At the r2SCAN+rVV10 with HSE06 band edges level, a Sn_S center in ordered GeSe₀.₇₅S₀.₂₅ (No. 2) (ordered alloy) (remark: a further charge may be stable; a lower state may be missing) shows a lowest thermodynamically stable charge state of -2 e.
According to r2SCAN, an O_N-Hᵢ pair in h-boron nitride (using measured cell parameters, net charge 0) has a Bader charge on a single B atom at 1.0 Å from the defect centre of 2.14 e, a mean Bader charge per atom for 2 B atoms lying 1.9 Å from the defect center of 2.26 e, a mean Bader charge per atom for 2 N atoms lying 2.2 Å from the defect center of -2.21 e, a mean Bader charge per atom for 2 N atoms lying 2.6 Å from the defect center of -2.21 e, a Bader charge on a single B atom at 3.0 Å from the defect centre of 2.22 e and a mean Bader charge per atom for 2 N atoms lying 3.0 Å from the defect center of -2.22 e.
At the HSE06-D3(BJ)//r2SCAN+rVV10 level, the reaction Al* + 3 F* + 3 iPrOH(g) → Al vacancy + Al(OiPr)3(g) + 3 HF(g) at a top Al atom (originally bonded to 3 O and 3 F) on fluorinated α-Al₂O₃(0001) with 15.3 F/nm² (surface unit cell of 1.37 nm²) (remark: r2SCAN+rVV10 missed its lab check on which materials etch) shows an overall ΔE per removed atom of 5.99 eV.
At the DD-r2SCAN level, C on O's site next to Fe on Ga's site in β-Ga2O3 (C2/m) (in its lowest form at each charge) (remark: the pair may not be bound; not checked against measurements) shows a (0/−1) defect level above the top of the valence band of 4.03 eV, a pressure coefficient of the energy separation from the VBM up to the (0/-1) level of 0 meV/GPa and a rate of change with pressure of EC − ET for the (0/-1) level of 45 meV/GPa.
At the r2SCAN + T-matrix and Boltzmann transport level, interstitial Mg in zinc-blende GaSb (F-43m) (charge +2, no free-carrier scattering, 1e20 defects/cm³) (remark: this method missed its lab check on dopants that give free carriers; the defect's scattering is probably a little low) shows a decrease in the lattice contribution to the thermal conductivity at 300 K of 20 % and a 300 K thermal resistivity rise due to defects of 7.1 m K/kW.
According to transition-state theory with Eckart tunneling on PBE0-D3(BJ)//ωB97X-D3(BJ), the gas-phase conversion of WCl₄F to WCl₃F₂ via protonolysis by HF with release of HCl (remark: the same calculation in ωB97M-V missed its lab check on rates; strong spin-orbit coupling is left out) has a common logarithm of the high-pressure limiting rate coefficient in cm³ molecule⁻¹ s⁻¹ at 100 °C of -13.6, a common logarithm of the high-pressure limiting rate coefficient in cm³ molecule⁻¹ s⁻¹ at 200 °C of -13.5, a common logarithm of the high-pressure limiting rate coefficient in cm³ molecule⁻¹ s⁻¹ at 300 °C of -13.3 and a common logarithm of the high-pressure limiting rate coefficient in cm³ molecule⁻¹ s⁻¹ at 400 °C of -13.2.
According to HSE06 on r2SCAN geometries, an O atom (bonded to 3 In and 1 Ga; 2.44 Å from the defect) at interstitial H (charge -1; as H on metal; nearest metals In at 1.9 Å, In at 1.9 Å, Ga at 2.6 Å, In at 3.2 Å and Ga at 3.3 Å) in amorphous In-Ga oxide (In:Ga = 2:1) (remark: such values missed their lab check; a learned potential made the glass; usually not the lowest form at this charge; includes a lasting rearrangement of the glass) has a ¹⁷O QCC (C_Q) of 1.84 MHz.
At the r2SCAN level, an O atom (bonded to 2 In and 1 Zn; 3.63 Å from the defect) at an O vacancy holding one H (charge +1; as H on metal; the missing O was bonded to 3 In; nearest metals In at 2.0 Å, In at 2.3 Å, In at 2.3 Å, Zn at 3.0 Å and In at 3.4 Å) in a-In-Zn-O (cation ratio In:Zn = 5:1) (remark: such values missed their lab check; a learned potential made the glass) shows a ¹⁷O QCC (C_Q) of 3.33 MHz and a quadrupolar asymmetry of 0.43.